Computed values

ZB GaAs, copper-vacancy pair (Cu_Ga–Va_As), charge -1, atom: Cu with 3 As at 2.30 to 2.31 Å, part of the defect
functional: r2SCAN
remark: the vacancy's electrons may be shared out unevenly
ground-state partial charge on copper from Bader analysis: 0.17 e